Calculated properties

r2SCAN+D3(BJ)-ATM predicts that Ti$_\text{In}^{0}$ in Ti$_3$InO in Cmcm (30 atoms per supercell) has a density of states within about 0.4 eV of the Fermi energy of 0.664 states/eV per atom.
HSE06 gives Al$_\text{Sn}$ in NiSn$_4$ in P4/nbm (Al doping level: 6.25%) a density of states within about 0.4 eV of the Fermi energy of 0.360 states/eV per atom.
MS0 predicts that tetragonal perovskite SRO in I4/mcm has a density of states within about 0.4 eV of the Fermi energy of 0.273 states/eV per atom, a spin polarisation in the vicinity of the Fermi level of -79.87 % and a highest spin magnetic moment among all atomic sites of 1.406 μ_B. Experimentally, SrRuO3 (perovskite, Pnma) has an ordered moment of 1.4 μB (for Ru, neutron diffraction).
HISS gives La$_\text{i}^{0}$ in La$_2$Ni$_4$InGa$_3$ in P$\bar{4}$m2 (30 atoms per supercell) a density of states within about 0.4 eV of the Fermi energy of 0.418 states/eV per atom.
HSE06 gives Pd$_\text{V}$ in CsCl-type VRu (Pd doping level: 25%) a density of states within about 0.4 eV of the Fermi energy of 0.693 states/eV per atom.
MS-B86bl predicts that MgRh$_2$Si in Fm$\bar{3}$m (remark: doubtful) has a density of states within about 0.4 eV of the Fermi energy of 0.325 states/eV per atom.
PBEsol gives IrPtGe in F$\bar{4}$3m a density of states within about 0.4 eV of the Fermi energy of 0.339 states/eV per atom.
r2SCAN+SOC predicts that Cu$_4$Sn$_3$Pb$_5$ in P$\bar{4}$3m (remark: doubtful) has a density of states within about 0.4 eV of the Fermi energy of 0.535 states/eV per atom and a mixing enthalpy with respect to Fm$\bar{3}$m CuSn$_2$ and Fm$\bar{3}$m CuPb$_2$ of 22.93 meV per atom.
TM predicts that La$_2$Rh$_3$ZnP$_4$ in P$\bar{4}$m2 has a density of states within about 0.4 eV of the Fermi energy of 0.378 states/eV per atom.
PBEsol predicts that TiRuNiPt in Pmmm has a density of states within about 0.4 eV of the Fermi energy of 0.903 states/eV per atom.
v2-sregTM predicts that YPd2Al3 in P6/mmm has a density of states within about 0.4 eV of the Fermi energy of 0.418 states/eV per atom.
r2SCAN gives FePtPd3Ni3 in P-4m2 a density of states within about 0.4 eV of the Fermi energy of 0.922 states/eV per atom, a spin polarisation in the vicinity of the Fermi level of -65.58 % and a highest spin magnetic moment among all atomic sites of 3.435 μ_B.